compound; symmetry; theory; remark; highest-frequency Γ mode without LO–TO splitting [cm^-1]
Ca₂MnN₃; P-1; PET-OMat-S (machine-learned potential); without LO-TO splitting; 815
Hf₂Sn; I4/mcm; DFT-PBEsol; without LO-TO splitting; 260
Sc₄AuSe₃; P2/c; DFT-PBEsol; without LO-TO splitting; 242
NaFeP; P4/nmm; DFT-PBEsol; without LO-TO splitting; 412
BaPdZnSb2; P4/nmm; PET-MAD-S 1.6 (machine-learned potential); without LO-TO splitting; 171
Ti₂SnN; P6₃/mmc; DFT-PBEsol; without LO-TO splitting; 595
La2AlSi; P21/m; PET-MAD-S 1.6 (machine-learned potential); without LO-TO splitting; 275
Co₃Ga₂Al₂; R-3m; DFT-PBEsol; without LO-TO splitting; 368
ordered Hf₀.₅Zr₀.₅Sb₀.₅As₀.₅; P-6m2; DFT-PBEsol; without LO-TO splitting; 261
RuCo4Ni; Amm2; MACE-MPA-0 (machine-learned potential); without LO-TO splitting; 242
TiSiO₄; P6₃mc; MACE-MPA-0 (machine-learned potential); without LO-TO splitting; 1063
NbCr₂Se₆; C2/m; rVV10; without LO-TO splitting; 263
BiSb3Te6; Imm2; PET-OMAD-S (machine-learned potential); without LO-TO splitting; 147
Ti₅Rh₄Pt; P4/mmm; DFT-PBEsol; without LO-TO splitting; 289
BaAu₂SnSb; I-4m2; DFT-PBEsol; without LO-TO splitting; 130
V₂W; P6₃/mmc; DFT-PBEsol; without LO-TO splitting; 430
Co₂Cu₃Al₂; R3m; SevenNet-l3i5 (machine-learned potential); without LO-TO splitting; 396
AuInBi; P6₃mc; DFT-r2SCAN; without LO-TO splitting; 122
K₂RuBr₆; C2/m; PET-OMat-S (machine-learned potential); without LO-TO splitting; 225
W₂B₃; Imm2; PET-OMAD-S (machine-learned potential); without LO-TO splitting; 818
Co₄PtNi₄; I4/mmm; DFT-PBEsol; without LO-TO splitting; 298
MgCuP; P6₃mc; PET-MAD-S 1.6+D3(BJ) (machine-learned potential); without LO-TO splitting; 335
AuCu2Zn; Pmm2; DFT-PBEsol; without LO-TO splitting; 218
TaFePt₂; I4/mmm; DFT-PBEsol; without LO-TO splitting; 224
Ba₃Pd₇In₂; C2/m; DFT-PBEsol; "doubtful: it relaxed to a cell whose proportions differ from the given one's by over 8%; without LO-TO splitting"; 209
TiNbSi4; C2/m; DFT-PBEsol; without LO-TO splitting; 465
Tl₂MnSnCl₆; R-3; SevenNet-0 (machine-learned potential); "not the ground state; without LO-TO splitting"; 259
CrGe₂; Pnma; PET-OMat-S (machine-learned potential); without LO-TO splitting; 325
Ti₅Ru; P4/mmm; SevenNet-0 (machine-learned potential); "doubtful: it relaxed to a cell whose proportions differ from the given one's by over 8%; without LO-TO splitting"; 215
Ta₃TiVC₅; I4mm; PET-OMAD-S (machine-learned potential); without LO-TO splitting; 770
Zr₈C₃N₂; C2/m; DFT-PBEsol; without LO-TO splitting; 618
Na₃LuCl₆; R-3; PET-OMAD-S (machine-learned potential); without LO-TO splitting; 254